compound	space group	case	method	result	measured
Sc6Bi2SbTe3	C2/m, monoclinic	-	PET-OMat-S (machine-learned potential)	ΔEf -0.94 eV/atom	-
MgCuAgZn6	Cm	-	r²SCAN	calculated energy band gap 0.00 eV	-
ordered NaSn1.5Ge0.5Te3	C2/m, monoclinic	-	PET-OMAD-S (machine-learned potential)	lowest optical-branch frequency at the BZ center (negative for an imaginary mode) -36.63 cm^-1	-
iron monosilicide	F-43m, cubic	-	LDA	magnetic moment 0.00 μB per atom	FeSi (phase not stated): saturation moment per atom = 0.1 μB (5 K, disordered alloy, per Fe atom, magnetisation measurements)
SrPbMo2O8	I-4, tetragonal	+1.6% uniaxial strain along [001]	LDA	calculated smallest direct gap 3.483 eV	-
ScV2BSi	Cmcm, orthorhombic	-	GGA-PBE	mean atomic volume 14.6 Å³/atom	-
tetragonal perovskite strontium tin oxide	-	-	GGA-PBEsol	conduction-band effective mass 0.29 m_0	-
CsCrSO6	P312	-	GGA-PBEsol	ΔEf -1.51 eV/atom	-